First-principles data

The recoil ejection of SiHF2 from the surface of Si(110), with one H on each top Si atom, then modified (added HF: 1.6 per nm²) (kick along the outward normal to the group SiHF2 as a whole, which has 1 Si-Si bond to the surface and whose Si lies 0.91 Å below the highest atom, 1.25 nm² cell at 0 K, one trajectory after a recoil of 4.869 eV) was studied in r2SCAN molecular dynamics, where its maximum restoring force on SiHF2 equals 2.14 eV/Å, its increase in SiHF2 height at maximum force F_max equals 0.790 Å, its polar angle of the SiHF2 flight direction upon escape from the surface equals 14 degrees, its lateral kinetic energy of SiHF2 as it clears the surface equals 0.01 eV, its ro-vibrational KE of SiHF2 upon detachment from the surface equals 0.05 eV and its kinetic energy of the substrate when the SiHF2 group clears the surface equals 0.64 eV.